Calculated properties

one Sn atom on a perfect, vacancy-free 1T-PtS2 ML sheet (freestanding) was studied in HSE06+rVV10 on r2SCAN+rVV10 geometries (remark: not checked against measurements), where its barrier to pass through the sheet from its deepest site equals 3.25 eV.
Within r²SCAN, Y_Si in beta-Si3N4 (defect charge of -1) is found to have an on-site force constant of Y (softest direction) of 20.8 eV/Å², an on-site force constant of Y (intermediate direction) of 25.0 eV/Å² and an on-site force constant of Y (stiffest direction) of 31.3 eV/Å².